DFT results

crystal, symmetry, case, theory, computed minimum direct band gap [eV]
GeSSe, P3m1, "sheet, 2 monolayers", HSE06, 1.245